Formula  Space group  System  Method  Remark  Result
CoNi₂Si₃  #11  -  r2SCAN  -  mean nearest-neighbour (NN) distance of nickel for a coordination number of 6 2.359 angstrom
AuTlSb  #33  substitutional In impurity at the Tl site (site 2 of 2), site fraction 1/8  PBEsol  -  electronic density of states near the Fermi level (within about 0.4 eV) 0.316 states/eV per atom
NbIr  Pmma  V substituting for Nb (site 2 of 2), 1 in 12  PBEsol  -  substitutional energy 0.23 eV
Ni₈Ga₂Sb  -  (001)-cut slab, ~11 Å thick, indexed on the ordered crystal's axes, outermost Ni replaced by Co  HSE06  doubtful  work function Φ 4.28 eV
(11-20)-oriented Y₃GeTe₂ surface  #164  8.5-Å-thick slab  SCAN+rVV10  doubtful: it includes the strain energy of another functional's geometry  γ_surf 1.18 J/m2
In5GaP5As  Pmm2  neutral In vacancy (site 3 of 5), 24-atom cell  M06-SX  -  calculated width of the largest electronic gap close to E_F 0.937 eV; calculated electronic gap between occupied and empty levels 0.000 eV
EuTiO3Cl  -  (100) film, about 9 Å thick, with S for the outermost O  r2SCAN  -  calculated band gap E_g 0.00 eV
Hf5Fe4Al  P4/mmm  (101) surface, 12.2 Å film  HSE06  -  calculated band gap E_g 0.00 eV
Ba₂IrO₄  #139  -  rSCAN  -  electronic density of states near the Fermi level (within about 0.4 eV) 0.468 states/eV per atom
Li₂TlCl₃  #115  -  WC  -  arithmetic mean of the Voigt and Reuss shear moduli 9.12 GPa; modulus of elasticity (Hill average) 24.50 GPa; elastic stiffness constant C11 42.81 GPa; elastic stiffness constant C12 14.23 GPa; elastic stiffness constant C13 20.68 GPa; elastic stiffness constant C33 37.33 GPa
(100)-oriented Y₂ScIn₂ surface  #127  7.8-Å-thick slab  r2SCAN  -  electronic density of states near the Fermi level (within about 0.2 eV) 1.181 states/eV per atom
(10-10)-oriented Co₂Pd surface  #189  15.5-Å-thick slab  optPBE-vdW  -  work function Φ 4.82 eV
HgZn2SSe2  Pm  neutral O interstitial, 24-atom cell  PBEsol  -  calculated width of the largest electronic gap close to E_F 0.773 eV; calculated electronic gap between occupied and empty levels 0.773 eV
(010)-oriented ordered MoSi₀.₅Ge₁.₅ surface  #8  6.5-Å-thick slab  r2SCAN  -  electronic density of states near the Fermi level (within about 0.2 eV) 0.692 states/eV per atom
ZrWTi₃C₅  #160  neutral C vacancy (site 1 of 5), 40-site supercell  HSE06  -  electronic density of states near the Fermi level (within about 0.4 eV) 0.209 states/eV per atom
(10-10)-oriented Sc₂Au₄ZnGa surface  #166  5.3-Å-thick slab  PBEsol  -  γ_surf 1.06 J/m2